Computed values

When tetragonal Mo2MgSi2 (P4/mbm, #127) is calculated with DFT (PBEsol) (remark: without LO-TO splitting), the highest zone-center phonon is 518 cm-1. When hexagonal Al5Ga (P-6m2, #187) is calculated with DFT-LDA (remark: doubtful), the density of states within about 0.2 eV of the Fermi level is 0.374 states/eV per atom. When an ultrathin sheet of trigonal GeI2 (germanium(II) iodide) (P-3m1, #164) (1-layer) is calculated with WC, the theoretical band gap is 2.1 eV. We ran HISS on the B(C) defect in monoclinic MnCO3 (manganese(II) carbonate) (P2/c, #13) (1/6 substitution) (remark: not the ground state; doubtful) and found that its theoretical widest gap near the Fermi level is 2.275 eV. We ran vdW-DF3-opt1 on the (100) face of tetragonal Pd2HfSi2 (I4/mmm, #139) (5.8-Å-thick slab) and found that its density of states within about 0.2 eV of the Fermi level is 0.668 states/eV per atom. We ran PET-OMat-S (machine-learned potential) on the (100) face of tetragonal Ga2Au2Ba (I4/mmm, #139) (4.5-Å-thick slab) and found that its surface energy is 0.6 J/m2. We ran r2SCAN meta-GGA on GaAl2In3P3Sb3 (Pmm2) and found that its volume is 27 Å³/atom. When the (100) face of triclinic RbICl (P-1, #2) (4.6-Å-thick slab) is calculated with HSE06 hybrid DFT, the surface energy is 0.1 J/m2. We ran HSE06 hybrid DFT on orthorhombic BiAuCs2 (Cmcm, #63) and found that its theoretical widest gap near the Fermi level is 1.344 eV and its theoretical gap between filled and empty levels is 1.344 eV. We ran DFT (PBEsol) on the Vac(Cu) (q = 0) defect in cubic Cu4PtNb (F-43m, #216) (relative to the pure elements, supercell of 24 atoms) and found that its formation energy is 0.8 eV. When the (10-10) face of trigonal CdCaCs2I6 (P-3m1, #164) (14.3-Å-thick slab) is calculated with r2SCAN meta-GGA, the surface energy is 0.1 J/m2. When triclinic ZnLi2SiSeSTe2 (P1, #1) is calculated with DFT (PBEsol), the transverse speed of sound in a polycrystal is 1.932 km/s and the elastic Debye temperature is 223.8 K. When a (001) thin film of CuZrHfSi4 (film thickness ~7 Å, plane indexed on the ordered lattice, Au replacing the outermost Cu atoms) is calculated with HISS (remark: doubtful), the density of states within about 0.2 eV of the Fermi level is 0.416 states/eV per atom. When the (10-10) face of hexagonal Ag6La2Ca (P6/mmm, #191) (7.1-Å-thick slab) is calculated with r2SCAN meta-GGA, the theoretical band gap is 0.0 eV. When the Vac(Mg) (q = 0) defect in hexagonal InZr4MgC2 (P-6m2, #187) (relative to the pure elements, supercell of 32 atoms) is calculated with DFT (PBEsol), the formation energy is 1.8 eV. We ran PET-OMat-S (machine-learned potential) on rhombohedral Bi5InAu6 (R32, #155) and found that its formation energy is -0.1 eV/atom.